Task: estimate the HSE06 ΔSCF on r2SCAN+rVV10 geometries result for an In atom (bonded to 3 C, and to O of the surface) of intact adsorbed InMe3 on bare MgO(100) (coverage 0.71 per nm²) (remark: not checked against measurements).
Answer: ΔCEBE(In 3d5/2) relative to In bonded to 3 C in gas-phase InMe3 -2.06 eV